When Ti2FeNi9 (P4/mmm, no. 123) is calculated with r2SCAN, the closest Fe–Ni contact distance is 2.48 Å, the nearest-neighbour Ni–Ni distance is 2.48 Å and the closest Ti–Ni contact distance is 2.51 Å. When Sr2NbWO6 (Fm-3m) is calculated with r²SCAN+U, the closest Nb–O contact distance is 1.98 Å, the closest W–O contact distance is 2.06 Å and the closest Sr–O contact distance is 2.86 Å. We ran r2SCAN on Y2MgZn6 (P-3m1) and found that its nearest-neighbour Zn–Zn distance is 2.56 Å, its closest Mg–Zn contact distance is 2.71 Å and its closest Y–Zn contact distance is 3.11 Å. When MgPd2In3 (Cmcm, no. 63) is calculated with r2SCAN, the closest Pd–In contact distance is 2.70 Å and the closest Mg–Pd contact distance is 2.74 Å. When FeRuP (Pnma) is calculated with r2SCAN, the closest Fe–P contact distance is 2.20 Å and the closest Ru–P contact distance is 2.32 Å. When CoSb(PO4)2 (P-1, no. 2) is calculated with r²SCAN+U, the closest P–O contact distance is 1.48 Å, the closest Co–O contact distance is 1.92 Å and the closest Sb–O contact distance is 1.94 Å. When Sr4NiRu3O12 (Im-3m, no. 229) is calculated with r²SCAN+U, the closest Ru–O contact distance is 1.91 Å, the closest Ni–O contact distance is 2.02 Å and the closest Sr–O contact distance is 2.78 Å. We ran r2SCAN on Cm6ReO12 (R-3, no. 148) and found that its closest Re–O contact distance is 1.94 Å and its d_NN(Cm–O) is 2.27 Å. We ran r²SCAN+rVV10 on C14H26N4O10 (P-1, no. 2) and found that its closest H–O contact distance is 0.98 Å, its closest H–N contact distance is 1.03 Å, its closest C–H contact distance is 1.08 Å, its closest C–O contact distance is 1.26 Å and its nearest-neighbour C–C distance is 1.39 Å. When La2IrB10 (Pbam, no. 55) is calculated with r2SCAN, the nearest-neighbour B–B distance is 1.70 Å, the closest Ir–B contact distance is 2.24 Å and the closest La–B contact distance is 2.98 Å. When La2Rh3GaSi4 (P-4m2, no. 115) is calculated with r2SCAN, the closest Rh–Si contact distance is 2.42 Å, the closest Ga–Si contact distance is 2.54 Å and the closest La–Si contact distance is 3.20 Å. When TaWMo2 (Fm-3m) is calculated with r2SCAN, the closest Ta–Mo contact distance is 2.76 Å and the closest W–Mo contact distance is 2.76 Å.